r2SCAN meta-GGA run on Fe2SeS3 [R-3] finished: net magnetization = 0.00 μ_B/atom
r2SCAN+rVV10 run on triclinic IrTe2 finished: net magnetization = 0.00 μ_B/atom
r2SCAN+rVV10 run on Sr2AgO2Br [R-3m] finished: net magnetization = 0.00 μ_B/atom
r2SCAN+rVV10 run on TlBe2F5 [P321] finished: net magnetization = 0.00 μ_B/atom
r2SCAN meta-GGA run on HfMnSi [Pnma] finished: net magnetization = 0.00 μ_B/atom
r2SCAN meta-GGA run on BaV2F6 [P63/mcm] finished: net magnetization = 0.00 μ_B/atom
r2SCAN meta-GGA run on Lu2ThPd2 [R-3] finished: net magnetization = 0.00 μ_B/atom
r2SCAN meta-GGA run on La2SbO2 [I4/mmm] finished: net magnetization = 0.00 μ_B/atom
r2SCAN meta-GGA run on CsAuSb [Cmce] finished: net magnetization = 0.00 μ_B/atom
r2SCAN meta-GGA run on Zr6CuPb [Fm-3m] finished: net magnetization = 0.00 μ_B/atom
r2SCAN meta-GGA run on LuMn6Sn6 [P6/mmm] finished: net magnetization = 0.00 μ_B/atom
DFT (PBE) run on CsMgSb [P4/nmm] finished: net magnetization = 0.00 μ_B/atom